DFT results

## amorphous In-Zn oxide (In:Zn = 2:1), O atom (bonded to 3 In and 1 Zn; to 2 In and 1 Zn without the defect; 3.38 Å from the defect) at interstitial H (charge +1; as a hydroxyl; nearest metals In at 2.6 Å, Zn at 2.6 Å, In at 2.7 Å, In at 3.1 Å and In at 3.2 Å)
r2SCAN meta-GGA results
remark: such values missed their lab check; a learned potential made the glass; includes a lasting rearrangement of the glass
quadrupole coupling C_Q of ¹⁷O: -3.14 MHz
field-gradient asymmetry η: 0.56

## amorphous InGaZnO4 (cooled at 3 K/ps), O atom (bonded to 1 In, 1 Ga and 2 Zn; 3.17 Å from the defect) at interstitial H (charge -1; as a hydroxyl; nearest metals Ga at 2.4 Å, Zn at 2.5 Å, Ga at 2.5 Å, Zn at 2.7 Å and Zn at 2.8 Å)
HSE06 on r²SCAN geometries results
remark: such values missed their lab check; a learned potential made the glass; it may ionize in a larger cell; metals trap two of the electrons, and in HSE06 such forms are almost never as stable as charge +1; includes a lasting rearrangement of the glass
quadrupole coupling C_Q of ¹⁷O: 1.76 MHz

## amorphous In-Ga oxide (In:Ga = 1:2), O atom (of a hydroxyl; neighbours Ga at 2.08 Å (which has 6 O), Ga at 2.09 Å (6 O), In at 2.26 Å (4 O); H at 0.969 Å; 0.97 Å from the defect) at interstitial H (charge -1; as a hydroxyl; nearest metals Ga at 2.3 Å, Ga at 2.5 Å, In at 2.7 Å, Ga at 2.9 Å and In at 3.1 Å)
HSE06 on r²SCAN geometries results
remark: such values missed their lab check; a learned potential made the glass; metals trap two of the electrons, and in HSE06 such forms are almost never as stable as charge +1
quadrupole coupling C_Q of ¹⁷O: -6.26 MHz
field-gradient asymmetry η: 0.25

## non-crystalline In–Ga–Zn oxide with [In]:[Ga]:[Zn] = 4:2:3, O atom (bonded to 3 In and 1 Zn; 2.93 Å from the defect) at an O vacancy holding one H (charge +1; as H on metal; the missing O was bonded to 3 In and 1 Zn; nearest metals In at 2.1 Å, In at 2.3 Å, Zn at 2.4 Å, In at 2.7 Å and Zn at 3.1 Å)
LAK on r²SCAN geometries results
remark: such values missed their lab check; a learned potential made the glass
quadrupole coupling C_Q of ¹⁷O: 2.27 MHz

## amorphous Ga-Zn oxide (Ga:Zn = 5:1), O atom (bonded to 2 Ga and 1 Zn at 1.83 to 2.07 Å), defect-free, quenched sample 2
r²SCAN with semicore states results
remark: such values missed their lab check; a learned potential made the glass
quadrupole coupling C_Q of ¹⁷O: 5.05 MHz

## amorphous Ga-Zn oxide (Ga:Zn = 1:1), O atom (bonded to 1 Ga and 3 Zn; 3.92 Å from the defect) at interstitial H (charge -1; as H on metal; nearest metals Zn at 1.6 Å, Ga at 2.6 Å, Zn at 2.6 Å, Zn at 3.0 Å and Ga at 3.1 Å)
HSE06 on r²SCAN geometries results
remark: such values missed their lab check; a learned potential made the glass; usually not the lowest form at this charge
quadrupole coupling C_Q of ¹⁷O: 4.11 MHz

## amorphous In-Ga-Zn oxide (In:Ga:Zn = 2:1:1), O atom (bonded to 1 In and 2 Ga; 2.64 Å from the defect) at interstitial H (charge -1; as a hydroxyl; nearest metals Ga at 2.5 Å, Ga at 2.6 Å, In at 2.7 Å, In at 2.7 Å and In at 2.8 Å)
LAK on r²SCAN geometries results
remark: such values missed their lab check; a learned potential made the glass; metals trap two of the electrons, and in HSE06 such forms are almost never as stable as charge +1; includes a lasting rearrangement of the glass
quadrupole coupling C_Q of ¹⁷O: 4.24 MHz

## non-crystalline In–Ga–Zn oxide with [In]:[Ga]:[Zn] = 1:3:2, O atom (bonded to 1 Ga and 2 Zn; 3.15 Å from the defect) at interstitial H (charge -1; as a hydroxyl; nearest metals Zn at 2.5 Å, In at 2.7 Å, Ga at 2.8 Å, In at 2.8 Å and In at 3.0 Å)
HSE06 on r²SCAN geometries results
remark: such values missed their lab check; a learned potential made the glass; metals trap two of the electrons, and in HSE06 such forms are almost never as stable as charge +1; includes a lasting rearrangement of the glass; the sign means little, as η is near 1
quadrupole coupling C_Q of ¹⁷O: 5.36 MHz